DFT results

AlB2-type chromium diboride in P6/mmm, hexagonal | BEEF-vdW (remark: doubtful) | magnetocrystalline anisotropy K per atom (K > 0 for an easy axis) 0.035 meV atom⁻¹ | K_u 0.731 MJ/m³ | orbital moment of the most magnetic element -0.020 μB
KNaNbCl2Br4 in Cm, monoclinic, m/n superlattice, m = 1, n = 1 | DFT (r2SCAN) | density of states within about 0.4 eV of the Fermi energy 0.787 states/eV per atom
Mn2SSe2, ultrathin sheet, double layer, interlayer rotation 180°, Se at the S top site | r2SCAN+rVV10 | a 3.565 Å | mean nearest-neighbour distance 2.505 Å | thickness t measured between outermost atomic centres 14.85 Å | distance between the centres of the two layers 8.953 Å
cubic perovskite lanthanum aluminate | GW (G₀W₀@HSE06) | 589 nm reflectivity 11.32 % | optical constant n at 589 nm 2.014 | imaginary part of the refractive index at 589 nm 0.000; vs experimental value: LaAlO3 (R-3c): refractive index 2 (single crystal, at 611 nm)
BaCaZn2Bi2H2 in Pm, monoclinic, m/n superlattice, m = 1, n = 1 | DFT (PBEsol) | V/N 21.9 A^3/atom
Ta2NbW3 in R-3m, rhombohedral | PET-OMAD-S (machine-learned potential) | formation energy from the elements 0.06 eV/atom
ruthenium dinitride in Pnnm, orthorhombic | DFT (r2SCAN) | density of states within about 0.4 eV of the Fermi energy 0.437 states/eV per atom
MgCu2SnSe4 in P-42m, tetragonal | DFT (r2SCAN) | calculated density 5.074 g/cm3 | mean nearest-neighbour distance 2.461 Å | a 5.794 Å | c 5.713 Å | mean nearest-neighbour (NN) distance of selenium for a coordination number of 4 2.500 Å; vs experimental value: MgCu2SnSe4 (tetragonal, I-42m): density 5.197 g/cm³ (X-ray density)